Computed values

Within PBEsol on rescaled r²SCAN geometries, a free-standing (010) nanofilm (thickness 0.67 nm) of orthorhombic NiSi [#62] (4 ML, T = 300 K, I ∥ [001]) (remark: not checked against measurements) is found to have a ballistic conductance per width (Fermi level shifted by -0.2 eV) of 4.17 G₀/nm, a ballistic conductance per width (Fermi level shifted by -0.1 eV) of 3.82 G₀/nm, a ballistic conductance per width (Fermi level shifted by +0.1 eV) of 4.35 G₀/nm and a ballistic conductance per width (Fermi level shifted by +0.2 eV) of 4.53 G₀/nm. The etch step CH3Cl(g) → CH3 (on 1 Si) + Cl (on 1 Si) (CH3Cl breaking its C-Cl bond) on bare CoSi2(111), ending in a Si-Co-Si trilayer (1.10 nm² cell) was studied in r²SCAN+rVV10, where its zero-point correction to the adsorption energy before reaction equals 0.03 eV and its zero-point correction to the reaction energy (from the separated reactants to the product) equals 0.01 eV. Within r²SCAN+rVV10, t-phase HfO2 (P42/nmc) with 3.12% Mg (cation-site basis) and 1.56% compensating O vacancies (O-site basis) (coherent with the (001) plane of the polar phase at -1% biaxial strain, in its own most stable orientation, one SQS supercell (Hf31MgO63)) (remark: not checked against measurements; the tetragonal cell is distorted, and is tetragonal only on average) is found to have a shortest edge of the pseudocubic cell of 4.965 Å, a middle edge of the pseudocubic cell of 5.113 Å and a longest edge of the pseudocubic cell of 5.171 Å. Within r²SCAN ΔSCF on r²SCAN+rVV10 geometries, an O atom (in ClMoO2; bonded to Mo, and to Pt of the surface) of the adsorbed product of the step MoO2Cl2 → MoO2Cl* + Cl* on bare Pt(111) (coverage 0.94 per nm²) (remark: its lab check passed, but had no case like this; the program warned about the relaxation's electronic state; the product may have lower forms) is found to have a core-level O 1s binding energy (from the Fermi level, calibrated to one measured line) of 529.78 eV.